DFT results

DFT-LDA run on wurtzite GaN with Gd on 16.7% of the cation sites, (0001) film at 0% biaxial strain, one quasi-random Ga40Gd8N48 cell (remark: not checked against measurements) finished: static dielectric tensor component ε_11 = ε_22 at constant strain (3 ∥ c) = 11.06, ε_∥(0) for E ∥ c at fixed strain = 12.90
DFT-LDA run on wurtzite ZnO with Mg on 33.3% of the cation sites, (0001) film at -2% biaxial strain, one quasi-random Zn32Mg16O48 cell (remark: not checked against measurements) finished: static dielectric tensor component ε_11 = ε_22 at constant strain (3 ∥ c) = 7.37, ε_∥(0) for E ∥ c at fixed strain = 8.01
HSE06 hybrid DFT run on wurtzite-structure AlN with an overall cation-site Y fraction of 16.7% and the dopants filling adjacent cation layers along c in turn, Al40Y8N48 periodic cell, no epitaxial constraint, relaxed lattice finished: static dielectric tensor component ε_11 = ε_22 at constant strain (3 ∥ c) = 9.41, ε_∥(0) for E ∥ c at fixed strain = 10.01
DFT-LDA run on wurtzite AlN with B on 16.7% of the cation sites, (0001) film at -3% biaxial strain, one quasi-random Al40B8N48 cell (remark: not checked against measurements) finished: static dielectric tensor component ε_11 = ε_22 at constant strain (3 ∥ c) = 8.12, ε_∥(0) for E ∥ c at fixed strain = 10.46
DFT (PBEsol) run on w-GaN:Y with Y at 16.7% of cation sites, (0001) film, -1% epitaxial strain, one Ga40Y8N48 SQS supercell (remark: not checked against measurements) finished: static dielectric tensor component ε_11 = ε_22 at constant strain (3 ∥ c) = 11.02, ε_∥(0) for E ∥ c at fixed strain = 12.89
DFT (PBEsol) run on wurtzite AlN with Sc on 41.7% of the cation sites, stress-free, one quasi-random Al28Sc20N48 cell finished: static dielectric tensor component ε_11 = ε_22 at constant strain (3 ∥ c) = 10.35, ε_∥(0) for E ∥ c at fixed strain = 15.42
r2SCAN meta-GGA run on Be and Ti co-doped wurtzite GaN (4.17% and 4.17% of cation sites, respectively), zero pressure, one Ga44Be2Ti2N48 SQS (remark: not checked against measurements) finished: static dielectric tensor component ε_11 = ε_22 at constant strain (3 ∥ c) = 10.01, ε_∥(0) for E ∥ c at fixed strain = 11.26
DFT-LDA run on w-Al0.75Sc0.25N:La with La at 8.33% of cation sites, (0001) film, 0% epitaxial strain, one Al32Sc12La4N48 SQS supercell (remark: not checked against measurements) finished: static dielectric tensor component ε_11 = ε_22 at constant strain (3 ∥ c) = 11.30, ε_∥(0) for E ∥ c at fixed strain = 15.56
DFT-LDA run on w-AlN:B with B at 8.33% of cation sites, (0001) film, -3% epitaxial strain, one Al44B4N48 SQS supercell (remark: not checked against measurements) finished: static dielectric tensor component ε_11 = ε_22 at constant strain (3 ∥ c) = 7.90, ε_∥(0) for E ∥ c at fixed strain = 9.45
DFT (PBEsol) run on Zr-substituted wurtzite Al0.75Sc0.25N (cation-site fraction 12.5%) with compensating cation vacancies (cation-site fraction 4.17%), zero pressure, one Al28Sc12Zr6N48 SQS finished: static dielectric tensor component ε_11 = ε_22 at constant strain (3 ∥ c) = 10.95, ε_∥(0) for E ∥ c at fixed strain = 18.90
DFT (PBEsol) run on Be,O-codoped wurtzite AlN with 4.17% of the cation sites occupied by Be and 4.17% of the anion sites by O, zero pressure, one Al46Be2N46O2 SQS finished: static dielectric tensor component ε_11 = ε_22 at constant strain (3 ∥ c) = 8.34, ε_∥(0) for E ∥ c at fixed strain = 9.77
r²SCAN+rVV10 run on Be and Ge co-doped wurtzite AlN (16.7% and 16.7% of cation sites, respectively), zero pressure, one Al32Be8Ge8N48 SQS finished: static dielectric tensor component ε_11 = ε_22 at constant strain (3 ∥ c) = 8.73, ε_∥(0) for E ∥ c at fixed strain = 10.00
DFT (PBEsol) run on Mg and Zr co-doped wurtzite GaN (16.7% and 16.7% of cation sites, respectively), (0001) film, +2% epitaxial strain, one Ga32Mg8Zr8N48 SQS supercell (remark: not checked against measurements) finished: static dielectric tensor component ε_11 = ε_22 at constant strain (3 ∥ c) = 11.90, ε_∥(0) for E ∥ c at fixed strain = 15.99
DFT (PBEsol) run on Mg and Sn co-doped wurtzite AlN (25% and 25% of cation sites, respectively), zero pressure, one Al24Mg12Sn12N48 SQS finished: static dielectric tensor component ε_11 = ε_22 at constant strain (3 ∥ c) = 9.91, ε_∥(0) for E ∥ c at fixed strain = 11.72
DFT-LDA run on Mg and Ti co-doped wurtzite AlN (25% and 25% of cation sites, respectively), zero pressure, one Al24Mg12Ti12N48 SQS finished: static dielectric tensor component ε_11 = ε_22 at constant strain (3 ∥ c) = 10.30, ε_∥(0) for E ∥ c at fixed strain = 13.25
DFT-LDA run on Zn,O-codoped wurtzite GaN with 4.17% of the cation sites occupied by Zn and 4.17% of the anion sites by O, zero pressure, one Ga46Zn2N46O2 SQS (remark: not checked against measurements) finished: static dielectric tensor component ε_11 = ε_22 at constant strain (3 ∥ c) = 9.80, ε_∥(0) for E ∥ c at fixed strain = 10.79
DFT-LDA run on w-ZnO:Cd with Cd at 16.7% of cation sites, zero pressure, one Zn40Cd8O48 SQS (remark: not checked against measurements; the gap is narrow, which makes responses unsure) finished: static dielectric tensor component ε_11 = ε_22 at constant strain (3 ∥ c) = 10.52, ε_∥(0) for E ∥ c at fixed strain = 11.18
HSE06 hybrid DFT run on Ca and Ge co-doped wurtzite AlN (16.7% and 16.7% of cation sites, respectively), zero pressure, one Al32Ca8Ge8N48 SQS finished: static dielectric tensor component ε_11 = ε_22 at constant strain (3 ∥ c) = 9.03, ε_∥(0) for E ∥ c at fixed strain = 10.43
r2SCAN meta-GGA run on wurtzite Zn0.67Mg0.33O with Li on 4.17% of the cation sites and compensating vacancies on 2.08% of the O sites, zero pressure, one Zn30Mg16Li2O47 SQS (remark: not checked against measurements) finished: static dielectric tensor component ε_11 = ε_22 at constant strain (3 ∥ c) = 7.15, ε_∥(0) for E ∥ c at fixed strain = 8.37
DFT-LDA run on Sr and Sn co-doped wurtzite AlN (12.5% and 12.5% of cation sites, respectively), zero pressure, one Al36Sr6Sn6N48 SQS finished: static dielectric tensor component ε_11 = ε_22 at constant strain (3 ∥ c) = 10.09, ε_∥(0) for E ∥ c at fixed strain = 11.21
r2SCAN meta-GGA run on w-ZnO:Mg with Mg at 66.7% of cation sites, (0001) film, 0% epitaxial strain, one Mg32Zn16O48 SQS supercell (remark: not checked against measurements) finished: static dielectric tensor component ε_11 = ε_22 at constant strain (3 ∥ c) = 6.22, ε_∥(0) for E ∥ c at fixed strain = 7.40
DFT (PBEsol) run on wurtzite GaN with Si on 18.8% of the cation sites and compensating vacancies on 6.25% of the cation sites, stress-free, one quasi-random Ga36Si9N48 cell (remark: not checked against measurements) finished: static dielectric tensor component ε_11 = ε_22 at constant strain (3 ∥ c) = 9.97, ε_∥(0) for E ∥ c at fixed strain = 11.12
DFT-LDA run on w-AlN:In with In at 8.33% of cation sites, (0001) film, +3% epitaxial strain, one Al44In4N48 SQS supercell (remark: not checked against measurements) finished: static dielectric tensor component ε_11 = ε_22 at constant strain (3 ∥ c) = 8.98, ε_∥(0) for E ∥ c at fixed strain = 10.59
HSE06 hybrid DFT run on wurtzite GaN with Be on 12.5% of the cation sites and Si on 12.5% of the cation sites, stress-free, one quasi-random Ga36Be6Si6N48 cell (remark: not checked against measurements) finished: static dielectric tensor component ε_11 = ε_22 at constant strain (3 ∥ c) = 9.59, ε_∥(0) for E ∥ c at fixed strain = 10.95